DFT results

r2SCAN+rVV10 predicts that the palladium silicide (0001)/cubic carbon(111) interface has a shortest nearest-neighbor distance across the interface of 1.99 Å.
r2SCAN+rVV10 predicts that the cesium hexachloroplumbate(IV) (110)/cuprous oxide (110) interface has a shortest nearest-neighbor distance across the interface of 2.10 Å.